B5P2AsSb2 (space group C2) by rVV10 (remark: doubtful: it includes the strain energy of another functional's geometry) => formation energy 0.06 eV/atom
LuScB₂O₆ (space group R3̄, rhombohedral), neutral V_{Sc}, 40-atom supercell by r2SCAN0 => calculated widest gap near the Fermi level 5.236 eV, calculated gap between filled and empty levels 0.000 eV, net spin moment of the cell 3 μB, largest spin moment on one atom 0.373 μB
SiSn (space group Pmna, orthorhombic) by r2SCAN => formation energy 0.14 eV/atom
Ca₄MgS₅ (space group Immm, orthorhombic), neutral Caᵢ, vs. pure elements, 30 atoms/cell by optB88-vdW (remark: doubtful: it includes the strain energy of another functional's geometry) => formation energy 2.30 eV
MgMnBi₂S₄Cl₂ (space group C2/m, monoclinic), neutral Clᵢ, 30-atom supercell by PBEsol (remark: not the ground state) => net spin moment of the cell 14 μB, largest spin moment on one atom 4.151 μB
SrLa₂Ag (space group P4mm, tetragonal) by r2SCAN => volume 35.1 Å³/atom
Be₃SeS₂ (space group C2/m, monoclinic) by rev-vdW-DF2 => formation energy -0.97 eV/atom
(110)-oriented La₃Au₂Si₄ surface (space group C2/m, monoclinic), 7.9 Å thin film by HSE12 => calculated band gap 0.00 eV
BaCaCdAs2 (space group Cmc21), (100) surface, 8.8 Å film by PBEsol => ionization energy 3.82 eV
Zr₆NO (space group R3̄, rhombohedral), neutral V_{N}, 32-atom supercell by r2SCAN => mean outward shift of the defect site's first shell of neighbours 0.042 Å, largest shift of a host atom 0.074 Å
Zr4Sb2AsP (space group P-3m1) by PET-MAD-S 1.6 (machine-learned potential) => elastic constant C44 103.5 GPa, Poisson's ratio (Hill average) 0.274, longitudinal speed of sound in a polycrystal 5.226 km/s, transverse speed of sound in a polycrystal 2.915 km/s, elastic Debye temperature 345.4 K
LaScPt₂Ge₂ (space group C2/m, monoclinic) by r2SCAN => volume 19.9 Å³/atom
(100)-oriented Zr₄Ru surface (space group I4/m, tetragonal), 11.7 Å thin film by PBEsol => surface energy 2.12 J/m2
(112̄0)-oriented PbRu₂O₆ surface (space group P3̄1m, trigonal), 10.5 Å thin film by r2SCAN => mean distance to the nearest neighbour 1.919 Å, distance between the film's outermost nuclei 10.48 Å, shortest distance between two atoms 1.668 Å
rhombohedral perovskite LaNiO₃, Sc_{Ni}, 25% Sc substitution by PBEsol => density of states within about 0.4 eV of the Fermi level 0.263 states/eV per atom, spin polarisation near the Fermi level -23.75 %, net spin moment of the cell 0.991 μB, largest spin moment on one atom 0.629 μB
HfTi₂VSi₈ (space group P1, triclinic), neutral antisite vanadium on the silicon sublattice (next to 2 Hf, 2 Si and 4 Ti), 36-atom supercell by r2SCAN => mean outward shift of the defect site's first shell of neighbours -0.024 Å, largest shift of a host atom 0.322 Å